Simulation summary

reduced-density amorphous InGaZnO₄ (ρ = 5.24 g cm⁻³), O atom (bonded to 1 In, 1 Ga and 2 Zn; 3.95 Å from the defect) at an O vacancy holding one H (charge -1; as H on metal; the missing O was bonded to 1 Ga and 2 Zn; nearest metals Zn at 1.3 Å, Zn at 1.6 Å, Ga at 1.7 Å, In at 3.1 Å and Zn at 3.5 Å) | HSE06 on r2SCAN geometries (remark: such values missed their lab check; a learned potential made the glass; metals trap two of the electrons, and in HSE06 such forms are almost never as stable as charge +1) | ¹⁷O quadrupole coupling C_Q (eQV_zz/h) -4.01 MHz